Compound & System & Functional & Remark & Mean length of the stretching bonds [Å] \\
\hline
α-cristobalite SiO2(101) with 4.9 single silanols per nm² & band of the antisymmetric N-C stretch of CH3 bonded to N (the highest in wavenumber of 3 such; one mode per cell) at the reacting site after the step Hf-O-H* + SiH(NMe2)3 → Hf-O-SiH(NMe2)2* + HNMe2 (earlier: HfCl4 binds at O-H and loses Cl as HCl, then H2O replaces the grafted group's Cl with OH, releasing HCl (three times)), 1.6 nm² cell & GGA-PBEsol & the product may have lower forms & 1.448 \\